Simulation summary

At the r2SCAN level, Co3AlSi5(100) surface in C2/c, no. 15 (film thickness 11.4 Å) shows a surface formation energy of 1.87 J/m².
According to rev-vdW-DF2, Ir2Ni(100) surface in Immm, no. 71 (film thickness 12.1 Å) (remark: doubtful: it includes the strain energy of another functional's geometry) has a surface formation energy of 3.10 J/m².
At the r2SCAN level, Rb2GeClBr3(100) surface in Immm, no. 71 (film thickness 12.9 Å) shows a surface formation energy of 0.17 J/m².
According to r²SCAN+D3(BJ)-ATM, the (010) surface of KNaC2 in Pnma (8.2 Å film) has a surface formation energy of 0.58 J/m².